DFT results

triclinic NiRh2F12 (P-1)
functional: r2SCAN+U+rVV10 and HSE06
highest infrared-active longitudinal optical mode frequency: 726 cm-1

monoclinic ZrTiO4 (P2/c)
functional: DFT-r2SCAN
highest infrared-active longitudinal optical mode frequency: 829 cm-1

tetragonal In2AsP (P-4m2)
functional: r2SCAN and r2SCAN+rVV10
highest infrared-active longitudinal optical mode frequency: 324 cm-1

cubic Na6O(SO4)2 (Fm-3m)
functional: DFT-r2SCAN
highest infrared-active longitudinal optical mode frequency: 1191 cm-1